First-principles data

According to r²SCAN, Ca3V5O12 [Ia-3d] has a ρ of 3.95 g/cc, a decomposition energy (negative if stable) of -10 meV per atom and a cohesive energy of 6.13 eV/atom.
At the r²SCAN level, interstitial N (N_i) in Fe5Al [C2/m, No. 12] shows a binding energy of an extra nitrogen atom to the host lattice of 0.12 eV, a partial atomic volume of a single added N atom of 5.3 Å³ and a net cell magnetic moment change ΔM for one added N atom of -1.31 μ_B.
At the r2SCAN+rVV10 level, KSn2Se4 [Cm, No. 8] shows an enthalpy of formation of -0.70 eV/atom.
According to r2SCAN+U, BaZn2V2O8 [P-3, No. 147] has a net magnetic moment μ of 0.00 μ_B/atom.
At the r2SCAN+rVV10 level, Rb3InBi2 [Ibam, No. 72] shows a net magnetic moment μ of 0.00 μ_B/atom.
According to r²SCAN, MgTiN2 [R-3m, No. 166] has a ρ of 4.27 g/cc, a decomposition energy (negative if stable) of -120 meV per atom and a cohesive energy of 5.56 eV/atom.
According to r2SCAN+rVV10, a (111)-oriented surface of PtGa15Ge4Sb8Te4 [Cm, No. 8] has a γ_surf of 0.76 J/m2.
According to r²SCAN, a (21-30)-oriented surface of Ti2IrGa3 [P63/mmc, No. 194] has a work function φ of 4.20 eV.
According to r²SCAN, a (010)-oriented surface of CaNiGa4 [Cmcm, No. 63] (no spin) has a γ_surf of 1.02 J/m2.
At the r²SCAN level, a neutral O vacancy in scheelite SrWO4 [I41/a] (O-rich) shows a defect formation energy of 5.71 eV.
At the HSE06 with spin-orbit coupling where it matters, at 300 K level, orthorhombic MgSiN2 [Pna21, No. 33] shows an electron density-of-states effective mass (HSE06) of 0.37 mₑ.
According to r2SCAN+U, Ca16GeMo15O48 [P-1, No. 2] has a mean atomic volume of 11.9 Å^3/atom.
According to r²SCAN, Ga2SiTe [P-4m2, No. 115] has a ρ of 4.76 g/cc and a cohesive energy of 3.34 eV/atom.
According to the study of doping limits (r2SCAN+rVV10, against HSE06's band edges), Tl2Sn2S5 [C2/c, No. 15] has an n-type doping limit below the conduction band minimum of 0.20 eV, a p-type pinning energy relative to the VBM of 0.31 eV and a larger of the n-type and p-type doping limits of 0.31 eV.
According to r2SCAN+rVV10, Cd2OS [I-42d, No. 122] has a computed band gap E_g of 0.62 eV.
At the r²SCAN level, a (01-12)-oriented surface of Pd3Se2 [R32, No. 155] (slab: large) shows an adsorption energy E_ads of S at the r2SCAN level of -0.02 eV.
According to r2SCAN+rVV10, Fe2Ga2Se5 [C2/m, No. 12] has a largest local moment of 3.35 μ_B, a magnetization of 0.00 T and an energy change from FM to the most stable non-FM ordering of -118 meV per magnetic atom.
At the r2SCAN+rVV10 level, a (001)-oriented surface of ZrTe3 [P21/m, No. 11] shows a work function φ of 5.00 eV.
At the r2SCAN+U level, Sr2V3O9 [Cc, No. 9] shows a formation energy of a surface O vacancy of 3.04 eV.
At the r2SCAN+rVV10 level, K2In2Te3 [C2/m, No. 12] shows a mean atomic volume of 37.2 Å^3/atom.
According to GGA-PBEsol, V2InN [P63/mmc] has a B_0 of 173 GPa.
At the r²SCAN level, Bi8Al7Cr(BO3)16 [P1, No. 1] shows a ρ of 4.46 g/cc, a decomposition energy (negative if stable) of 45 meV per atom and a cohesive energy of 5.94 eV/atom.
At the r²SCAN level, Ca2PI [R-3m, No. 166] shows an enthalpy of formation of -1.64 eV/atom.
According to r²SCAN, AgGa5Se4S4 [P-4, No. 81] has a self-trapping energy E_ST of a hole of 0.15 eV and a hole polaron level above the VBM of 0.38 eV.